Computed values

## Mn3Co3Sn2 (Amm2), -2% biaxial strain in the (001) plane
DFT (PBE) results
longest Co–X distance (X = first-shell neighbor): 2.978 angstrom
strain perpendicular to the (001) plane: 1.824 %

## cubic AuMn (Pm-3m, no. 221)
MS2 results
remark: not the ground state
V/N: 16.2 Å³ per atom

## CdInAlO4 (Imma), +3% biaxial strain in the (001) plane
DFT (PBE) results
longest O–X distance (X = first-shell neighbor): 2.254 angstrom
strain perpendicular to the (001) plane: -3.538 %

## paraelectric hexagonal yttrium manganite, FM spin arrangement
DFT (LDA) results
remark: doubtful: it includes the strain energy of another functional's geometry
ΔE_f: -3.00 eV atom⁻¹